Computed values

Calculations on C7H14ClN10O6Sm [P-1, no. 2] with r2SCAN+rVV10 yield an elastic constant (C44) of 17.9 GPa, an elastic constant (C55) of 15.2 GPa, an elastic constant (C66) of 14.1 GPa, an elastic constant (C14) of -1.9 GPa, an elastic constant (C15) of -2.0 GPa and an elastic constant (C16) of 0.4 GPa. Calculations on LaNi2GaAs [P4/nmm] with r2SCAN meta-GGA yield a colour CIELAB (L*) of 72, a colour CIELAB (a*) of 1, a colour CIELAB (b*) of 2 and a colour CIELAB (C*) of 2. With r2SCAN meta-GGA, we obtain for Pt2AgB [R-3m, no. 166] a nearest neighbours (Pt–B) of 2.15 Å and a nearest neighbours (Pt–Ag) of 2.86 Å. Calculations on LiTaIr2 [Fm-3m, no. 225] with r2SCAN meta-GGA yield a states at Fermi level with spin-orbit coupling of 0.04 per eV per atom and a cohesive energy with spin-orbit coupling of 6.14 eV/atom.